DFT results

Compound	Symmetry	System	observed	Method	IP [eV]
InGaTeO6	P312, No. 149	(0001) facet	-	DFT-r2SCAN	7.94
Bi2O2Te	I4/mmm, No. 139	(112) facet	-	r2SCAN+rVV10	4.75
CdTeSe	P213, No. 198	(100) facet	-	r2SCAN+rVV10	4.98
YSbSe3	Pnma	(100) surface	-	DFT-r2SCAN	5.81
rock-salt CaTe	-	(100) facet	-	DFT-r2SCAN	4.87
Tl3BiO3	P213, No. 198	(110) facet	-	DFT-r2SCAN	4.83
ZnN2O2F4	C2/m, No. 12	(100) facet	-	r2SCAN+rVV10	6.05
ZnGaAs3	Pnn2, No. 34	(100) facet	-	DFT-r2SCAN	4.87
ZnAlON	I41md, No. 109	(110) facet	-	DFT-r2SCAN	4.71
Rb2LiGaF6	Fm-3m, No. 225	(111) facet	-	DFT-r2SCAN	7.10
ZnBe2Te3	P63mc, No. 186	(11-20) facet	-	DFT-r2SCAN	5.58
NO2F	Cmcm, No. 63	(100) facet	-	r2SCAN+rVV10	9.31
BC8 Si	-	(211) facet	Si (Fd-3m): ionisation energy 5.15 eV (photoelectric threshold)	DFT-r2SCAN	5.03
La2MoO6	I-42m	(103) surface	-	DFT-r2SCAN	6.65
ScAsTe3	Pnma, No. 62	(001) facet	-	r2SCAN+rVV10	5.16
Mg7Cd3Se2S8	P3m1, No. 156	(11-20) facet	-	DFT-r2SCAN	5.94
Al9Sb7Te3	Cm, No. 8	(010) facet	-	r2SCAN+rVV10	4.66
Ge3SiS8	I-4	(100) surface	-	r2SCAN+rVV10	6.13
thortveitite-type Sc2Si2O7	-	(110) facet	-	r2SCAN+rVV10	7.51
CdGa2SnP4	I-42m	(103) surface	-	r2SCAN+rVV10	5.26
TlBaYSi3O9	P-1, No. 2	(010) facet	-	DFT-r2SCAN	6.25
BeMoO4	F-43m	(100) surface	-	DFT-r2SCAN	8.73
HfW2N4	Pmc21	(100) surface	-	DFT-r2SCAN	2.78
Nb2SiTe4	P-1	(010) surface	-	r2SCAN+rVV10	4.59